Calculated properties

According to PBEsol, Ti3Rh6Fe2Co (space group C2/m) has a calculated band gap of 0.00 eV.
According to DD-r²SCANH, Li substituting for Mg in MgVI4 (space group R-3m) (1 in 4) (remark: doubtful: the moment doesn't fit the electron count, so bands are partly filled on this k-mesh) has a calculated widest gap near the Fermi level of 4.340 eV, a calculated gap between filled and empty levels of 0.000 eV, a net spin moment of the cell of 11.99 μB and a largest spin moment on one atom of 2.707 μB.
At the PET-OMat-S+D3(BJ) (machine-learned potential) level, BiSb3Te6 (space group Pm) shows a shear modulus (Hill average) of 15.97 GPa, a Young's modulus (Hill average) of 40.67 GPa and a Poisson's ratio (Hill average) of 0.274. Measurements on Bi0.5Sb1.5Te3 (alloy, R-3m) find a shear modulus of 21.1 GPa (initial sample before powdering, 4 mass% excess Te, ultrasonic), a Young's modulus of 51 GPa (polycrystal, melt spun, plasma activated sintered, pulse-echo) and a Poisson's ratio of 0.28 (polycrystal, hot pressed).
According to HSE06, Ca2PbO4 (space group Fmmm) has a density of 5.541 g/cm³, a mean distance to the nearest neighbour of 2.112 Å and a mean distance from Pb to its 6 nearest neighbours of 2.099 Å.
According to PBEsol, a neutral missing gallium atom (site 3 of 4) in Ga2Al2N3As (space group P1) (32-atom supercell) has a density of states within about 0.4 eV of the Fermi level of 0.130 states/eV per atom.
At the PBEsol level, manganese at the iron position in FeNi2W (space group P4/mmm) (x_Mn = 12.5%) shows a density of states within about 0.4 eV of the Fermi level of 0.768 states/eV per atom.
According to r2SCAN, Sn substituting for Sb in In4PAsSb2 (space group P-4m2) (1 in 8) (remark: doubtful) has a net spin moment of the cell of 0.259 μB and a largest spin moment on one atom of 0.060 μB.
At the r²SCAN+rVV10 level, a neutral Se interstitial in WMo2VSe8 (space group P3m1) (36-atom cell) (remark: doubtful: the cell, or its vacuum, may be too small for this result) shows a largest shift of a host atom of 1.704 Å.
According to HSEsol, a (001)-oriented ScTiP surface (space group P4/nmm) (14.1 Å thin film) has a density of states within about 0.2 eV of the Fermi level of 0.572 states/eV per atom.
At the MS1 level, a (11-20)-oriented BaSrSbI surface (space group R3m) (4.9 Å thin film) shows an ionization energy of 3.61 eV.
At the HSE06 level, a neutral missing germanium atom (4-fold site) in Sr2Au4ZnGe3 (space group P-4m2) (30-atom supercell, referenced to the pure elements) (remark: doubtful: it includes the strain energy of another functional's geometry) shows a defect formation energy of 1.14 eV.
According to PBEsol, Cd4STe3 (space group Cm) has a volume of 31.4 Å³/atom.
At the r²SCAN+SOC level, bismuth at the lead position (site 3 of 3) in Pb5CdS6 (space group C2/m) (substituted fraction x = 1/15) (remark: doubtful: it includes the strain energy of another functional's geometry) shows a substitution energy of 0.95 eV.
According to r²SCAN+SOC, the (001) surface of SrPo (space group Fm-3m) (6.8 Å film) has a surface energy of 0.29 J/m2.
At the EV93 level, a neutral missing nitrogen atom (site 2 of 2) in Al4N2PAs (space group P3m1) (32-atom supercell) shows a density of states within about 0.4 eV of the Fermi level of 0.126 states/eV per atom.
At the PBEsol level, Al substituting for Ga in Ba2GaBi5 (space group I4mm) (1 in 4) shows a lattice constant a of 6.984 Å, a lattice constant c of 10.53 Å, a mean distance from the doped site to its 4 nearest neighbours of 2.989 Å and a change in volume per atom of 0.417 %.
According to HSE06, the (010) surface of Co7Ga3 (space group C2/m) (4.0 Å film) (remark: doubtful: the cells may be in different spin or electronic states, so their differences needn't come from the stated change) has a density of states within about 0.2 eV of the Fermi level of 0.224 states/eV per atom, a spin polarisation near the Fermi level of 19.93 % and a largest spin moment on one atom of 2.197 μB.
At the PBEsol level, a neutral Co-on-Cu antisite in Co2AgCu (space group Cm) (36-atom cell) shows a density of states within about 0.4 eV of the Fermi level of 0.754 states/eV per atom, a spin polarisation near the Fermi level of -57.39 %, a net spin moment of the cell of 31.3 μB and a largest spin moment on one atom of 1.726 μB.
At the PBEsol level, La4AsTe3 (space group R-3m) shows a bulk modulus of 64 GPa.
At the LDA level, copper at the silver position in Ca3Pd2Ag (space group P4/mmm) (substituted fraction x = 1/4) shows a density of states within about 0.4 eV of the Fermi level of 0.404 states/eV per atom.
According to PBEsol, SrTcO3 (space group C2/m) has a mean electron mass of 1.57 m_e.
According to PBEsol, a (010)-oriented Y6AuSe5 surface (space group C2/m) (12.1 Å thin film) has a work function of 2.87 eV.
According to MACE-MPA-0 (machine-learned potential), a (100)-oriented HfZr5C4 surface (space group C2/m) (6.9 Å thin film) has a surface energy of 1.57 J/m2.
According to MACE-MPA-0 (machine-learned potential), MnReIr8 (space group P4/m) has an energy of formation of -0.10 eV/atom.